Simulation summary

gas-phase reaction Si(CH3)3(NHSi(CH3)3) + cyclo[OSiH2OSiH2OSiH2] → Si(CH3)3(NHSiH2OSiH2OSiH2OSi(CH3)3), second reactant: a molecular model of a siloxane ring of three Si; surface modeled: silica / ωB97X-D3(BJ) / Hirshfeld charge on the less positive Si at the reaction site in the product: 0.44 e / Hirshfeld charge on the more positive Si at the reaction site in the product: 0.46 e
the gas-phase reaction Si(CH3)3(N(CH3)2) + Si(O)(OSiH3)2 → Si(CH3)3(OSi(OSiH3)2(N(CH3)2)), second reactant: a molecular model of a silanone, which is an Si=O; surface modeled: silica / ωB97X-D3(BJ) / Hirshfeld charge on the less positive Si at the reaction site in the product: 0.46 e / Hirshfeld charge on the more positive Si at the reaction site in the product: 0.57 e